Calculated properties

Calculations on a neutral V-on-Cr antisite (next to 1 Cr and 7 V) in V13Cr3 in Amm2 (32-atom cell) with DFT-r2SCAN yield a mean outward NN displacement Δr around the defect of 0.036 Å and a maximum atomic displacement in the host lattice of 0.050 Å.

With DFT-PBEsol, we obtain for a neutral O vacancy (site 1 of 4) in ZnSnGe2O7 in C2 (33-atom cell, from the pure elements) a formation enthalpy of 2.92 eV.

Calculations on a (101̄0) thin film of Ca₂In₆Mg (approximately 11 Å thick, indexed in the unit cell of the ordered structure) with DFT-PBEsol yield a density of states within about 0.2 eV of the Fermi energy of 0.403 states/eV per atom.

With DFT-HSE06, we obtain for Pb replacing Sb (Pb_Sb) in Nb₂SbTi in P4₂/mmc, no. 131 (1/8 substitution) a density of states within about 0.4 eV of the Fermi energy of 0.799 states/eV per atom.

With DFT-r2SCAN, we obtain for Ta substituting for W in WO3 in P212121 (1 in 8) a ΔE_sub of -0.28 eV.

With HSE03, we obtain for AgInO₈S₂ in C2/m, no. 12 a calculated bandgap of 3.98 eV.

Calculations on Ga replacing Pb (Ga_Pb) (8-fold site) in orthorhombic perovskite O₃PbZr in Pbam, no. 55 (1/8 substitution) with DFT-HSE06 yield a ΔE_sub of 0.67 eV.

With HISS, we obtain for Bi substituting for Se in a sheet of Ga2SeS (1 in 8) (remark: doubtful) an E_vac − E_CBM of 5.43 eV.